{"formula": "4H-silicon carbide", "case": "native Si interstitial, 4H structure, spin-1/2 center with net charge +3 and roughly trigonal (C_3v) symmetry", "xc": "DD-PBE0 on HSE06 geometries", "remark": "this charge is never the stable one", "summed spin population Σρ(C) [electrons]": 0.40, "summed spin population Σρ(Si) [electrons]": 0.60}